r²SCAN run on tetragonal Ti₂Ir [I4/mmm, No. 139], (100) surface plane, 6.1 Å film finished: mean NN distance = 2.552 Å, film thickness (nucleus to nucleus) = 4.524 Å, closest atom–atom distance = 2.528 Å
r²SCAN run on tetragonal HfTaSi [I4/mmm, No. 139], (001) surface plane, 7.2 Å film finished: mean NN distance = 2.720 Å, film thickness (nucleus to nucleus) = 4.716 Å, closest atom–atom distance = 2.704 Å
HSE06 run on tetragonal SrAgTeF [P4/nmm, No. 129], (100) surface plane, 8.6 Å film finished: mean NN distance = 2.579 Å, film thickness (nucleus to nucleus) = 6.787 Å, closest atom–atom distance = 2.331 Å
r²SCAN run on tetragonal LaRhPdSbAs [P4/nmm, No. 129], (100) surface plane, 17.9 Å film finished: mean NN distance = 2.673 Å, film thickness (nucleus to nucleus) = 16.26 Å, closest atom–atom distance = 2.372 Å
PBEsol run on orthorhombic Mn₅Fe₂Ni₃ [Cmmm, No. 65], (110) surface plane, 4.6 Å film (remark: doubtful) finished: mean NN distance = 2.324 Å, film thickness (nucleus to nucleus) = 4.086 Å, closest atom–atom distance = 2.143 Å
PBEsol run on tetragonal RhCo₂ [P4/nmm, No. 129], (100) surface plane, 5.2 Å film finished: mean NN distance = 2.373 Å, film thickness (nucleus to nucleus) = 3.751 Å, closest atom–atom distance = 2.283 Å
r²SCAN run on hexagonal IrZn₂Ge [P6₃/mmc, No. 194], (0001) surface plane, 4.1 Å film finished: mean NN distance = 2.476 Å, film thickness (nucleus to nucleus) = 2.553 Å, closest atom–atom distance = 2.399 Å
r²SCAN run on orthorhombic nickel monosilicide [Pmmn, No. 59], (100) surface plane, 8.8 Å film finished: mean NN distance = 2.295 Å, film thickness (nucleus to nucleus) = 7.262 Å, closest atom–atom distance = 2.245 Å
HSE06 run on TlF [Pmmn], (010) surface, 17.8 Å film finished: mean NN distance = 2.509 Å, film thickness (nucleus to nucleus) = 15.21 Å, closest atom–atom distance = 2.461 Å
r²SCAN run on orthorhombic Sc₇Ge₂Te₂ [Imm2, No. 44], (010) surface plane, 6.9 Å film finished: mean NN distance = 2.756 Å, film thickness (nucleus to nucleus) = 5.677 Å, closest atom–atom distance = 2.629 Å
HSE06 run on Ga3AlPSb3 [P3m1], (11-20) surface, 10.5 Å film finished: mean NN distance = 2.522 Å, film thickness (nucleus to nucleus) = 9.164 Å, closest atom–atom distance = 2.291 Å
HSE06 run on Ra2MgF6 [I4/mmm], (100) surface, 4.1 Å film finished: mean NN distance = 2.248 Å, film thickness (nucleus to nucleus) = 4.376 Å, closest atom–atom distance = 1.899 Å